With DD-r2SCAN, we obtain for the Li$_\text{i}$-Lu$_\text{Hf}$ associate in monoclinic HfO$_{2}$ [P2$_{1}$/c] (in its lowest form at each charge) (remark: not checked against measurements) a lowest principal elastic dipole moment at charge 0 (positive sign: defect expands the lattice) of 4.0 eV, a second-largest principal component of the elastic dipole tensor for charge state 0 (positive if the defect expands the lattice) of 8.6 eV and a largest principal value of the elastic dipole tensor in charge state 0 (positive for lattice expansion) of 13.9 eV.
Calculations on the Zr$_\text{Si}$-S$_\text{O}$ associate in alpha-quartz SiO$_{2}$ (net spin 1 μB at charge -1 and 0 μB at charge -2) with HSE06 (remark: it has rearranged away from the named sites; a lower electronic state was found; one vibration describes it poorly; such barriers missed their lab check, and real ones can be far lower) yield an electron capture barrier E$_{b}$ (classical, CCD, initial charge state q = -1) of 0.52 eV and a Marcus-theory energy barrier to electron capture, initial charge -1 of 0.25 eV.